* a shorted capacitor of polar (Pca21) Hf0.5Zr0.5O2 (001) between Cr(110) electrodes, 8 cation planes thick, ordered alloy, bcc Cr strained to fit the film, abrupt single-domain model, polarization counted from cubic fluorite, at the interface that the polarization points away from: r2SCAN+rVV10 (remark: not checked against measurements; the electrode is strained by up to 5.4%) O(film)–Cr(electrode) contacts per unit interface area 20.2 per nm², minimum distance between O in the film and Cr in the electrode 1.90 Å, mean contact distance between the film's oxygen and the electrode's chromium atoms 1.99 Å, Hf(film)–Cr(electrode) contacts per unit interface area 15.1 per nm², minimum distance between Hf in the film and Cr in the electrode 2.84 Å, mean contact distance between the film's hafnium and the electrode's chromium atoms 3.32 Å